According to r2SCAN, Ag<sub>2</sub>GeTe<sub>3</sub>(010) surface (Cc, No. 9) (6.7 Å film) has a computed band gap of 0.31 eV. Experiment gives bulk Ag2GeTe3 (phase not stated) a band gap of 0.25 eV (thermal gap, transport). According to HSE06, the (10-10) surface of Nb6FeAs2 (P-62m) (12.2 Å film) (remark: doubtful: it includes the strain energy of another functional's geometry) has a surface energy of 1.82 J/m2. According to r²SCAN+rVV10, Zr<sub>4</sub>NiGa(101) surface (P4/mcc, No. 124) (6.1 Å film) has a surface energy of 1.99 J/m2. At the rev-vdW-DF2 level, HfPtSi(010) surface (P2<sub>1</sub>/m, No. 11) (7.8 Å film) shows a computed band gap of 0.00 eV. At the HSE06 level, In<sub>2</sub>PAs(110) surface (Pmn2<sub>1</sub>, No. 31) (8.2 Å film) shows an ionization energy of 5.17 eV. According to BLYP, CuO (P42/mmc) has a density of states within about 0.4 eV of the Fermi level of 0.558 states/eV per atom. At the r2SCAN level, La<sub>3</sub>Pd<sub>2</sub>Ge<sub>4</sub> (C2/m, No. 12) shows a density of 7.293 g/cm³, a mean distance to the nearest neighbour of 2.728 Å, a lattice constant a of 11.47 Å, a lattice constant b of 4.333 Å, a lattice constant c of 8.605 Å and a β of the conventional cell of 101.5 °. At the r2SCAN level, a neutral Rh-on-Si antisite in YRh2NiSi2 (Imma) (36-atom cell, from the pure elements) shows a formation energy of 1.71 eV. At the PBEsol level, Ti<sub>4</sub>Ge<sub>2</sub>AlPb (P2/m, No. 10) shows a density of states within about 0.4 eV of the Fermi level of 0.572 states/eV per atom. According to PBEsol, Y<sub>5</sub>PtAu<sub>4</sub> (P4/mmm, No. 123) has a density of states within about 0.2 eV of the Fermi level of 0.632 states/eV per atom. According to r²SCAN+rVV10, a sheet of CaMgP2Se6 (R3) (4 layers) has a mean electron effective mass of 0.46 m_e. At the PBEsol level, a substitutional Sn impurity at the Mn site (SnMn) in MnAl (Pm-3m, No. 221) (1 in 16) shows a density of states within about 0.4 eV of the Fermi level of 0.961 states/eV per atom, a spin polarisation near the Fermi level of -65.92 % and a largest spin moment on one atom of 2.559 μB. At the PBEsol level, a neutral Ga vacancy defect (VGa) (site 4 of 4) in Ga<sub>2</sub>Al<sub>2</sub>N<sub>3</sub>As (Cm, No. 8) (32-atom cell) (remark: doubtful: it relaxed to a cell whose proportions differ from the given one's by over 8%) shows a density of states within about 0.4 eV of the Fermi level of 0.105 states/eV per atom. At the HISS level, BaAg<sub>3</sub>Sb<sub>2</sub>(110) surface (C2/m, No. 12) (4.4 Å film) shows a computed smallest direct gap of 0.403 eV. At the DD-r²SCANH level, RaB2SnO6 (R-3) shows a computed widest gap near the Fermi level of 7.399 eV and a computed gap between filled and empty levels of 7.399 eV. According to HSE06, a substitutional Au impurity at the Rh site (AuRh) in RhCoCuAl<sub>3</sub> (C2, No. 5) (1 in 4) has a density of states within about 0.4 eV of the Fermi level of 0.275 states/eV per atom. According to SevenNet-0 (machine-learned potential), K2LaBiSe4 (P2/m) has a shear modulus (Hill average) of 14.37 GPa, a Young's modulus (Hill average) of 36.98 GPa, a highest zone-centre vibration of the computed cell of 141.8 cm⁻¹, a Poisson's ratio (Hill average) of 0.287, a longitudinal speed of sound in a polycrystal of 3.174 km/s and a transverse speed of sound in a polycrystal of 1.735 km/s. According to WC, Ca3N2 (P-3m1) has a computed band gap of 1.71 eV. In experiments on Ca3N2 (α, anti-bixbyite, Ia-3), the band gap is 1.55 eV. According to HSE06, a neutral Zr-on-Sc antisite (ZrSc) in ScZr<sub>2</sub>Fe (P4mm, No. 99) (32-atom cell) has a density of states within about 0.4 eV of the Fermi level of 0.585 states/eV per atom. At the optB88-vdW level, a (001)-cut slab of NaSbS<sub>2</sub> (about 11 Å thick) shows a computed band gap of 0.38 eV. According to r2SCAN, a substitutional Ga impurity at the Ge site (GaGe) in Y<sub>2</sub>CdGe<sub>2</sub> (P4/mbm, No. 127) (1 in 12) has a lattice constant a of 7.295 Å, a lattice constant c of 4.210 Å, a mean distance from the doped site to its nearest neighbour of 2.508 Å and a change in volume per atom of 0.171 %. According to rMS-RPBEl, Mg<sub>2</sub>Rh<sub>2</sub>Al(100) surface (P4/mbm, No. 127) (12.6 Å film) (remark: doubtful: it includes the strain energy of another functional's geometry) has a surface energy of 1.86 J/m2. According to HSE06, a substitutional W impurity at the Hf site (WHf) (site 3 of 3) in Hf<sub>3</sub>NbMo<sub>2</sub>N<sub>6</sub> (R3, No. 146) (1 in 12) has a density of states within about 0.4 eV of the Fermi level of 0.164 states/eV per atom. At the r²SCAN+D3(BJ) level, a sheet of Nb2RhS6 (C2/m) (1 layer) shows a cleavage energy of 0.45 J/m2. According to LDA, a substitutional Ge impurity at the Al site (GeAl) in CoAl<sub>2</sub> (P4/mmm, No. 123) (1 in 16) (remark: doubtful: it includes the strain energy of another functional's geometry) has a substitution energy of 0.50 eV. At the r2SCAN level, K<sub>2</sub>Ni<sub>4</sub>TeSe<sub>3</sub> (Amm2, No. 38) shows a formation energy of -0.56 eV/atom. At the PBEsol level, Al<sub>5</sub>PAsSb<sub>3</sub> (Imm2, No. 44) shows a mean electron effective mass of 0.32 m_e. According to r²SCAN+SOC, a substitutional In impurity at the Zn site (InZn) in Ni<sub>4</sub>Cu<sub>3</sub>Zn (I4/mmm, No. 139) (1 in 4) has a density of states within about 0.4 eV of the Fermi level of 1.092 states/eV per atom. At the HSE06 level, a neutral Zn-on-Ir antisite (ZnIr) in Ir<sub>2</sub>AuZn<sub>3</sub> (Cmmm, No. 65) (24-atom cell, from the pure elements) (remark: doubtful: it includes the strain energy of another functional's geometry) shows a formation energy of 0.66 eV. At the PET-OMat-S (machine-learned potential) level, the v_Cr⁰ defect in BaCuCrAs₂ (I4̄m2) (25-atom supercell, referenced to the pure elements) shows a formation energy of 0.35 eV. According to MACE-MPA-0 (machine-learned potential), IrRu<sub>3</sub>Cu<sub>2</sub> (P-3m1, No. 164) has an elastic constant C44 of 90.81 GPa, a highest zone-centre vibration of the computed cell of 214.7 cm⁻¹, a Poisson's ratio (Hill average) of 0.288, a longitudinal speed of sound in a polycrystal of 5.598 km/s, a transverse speed of sound in a polycrystal of 3.054 km/s and an elastic Debye temperature of 424.8 K. According to TM, a substitutional Si impurity at the Al site (SiAl) (2-fold site) in RuAl<sub>5</sub> (I4/mcm, No. 140) (10% Si) has a density of states within about 0.4 eV of the Fermi level of 0.389 states/eV per atom.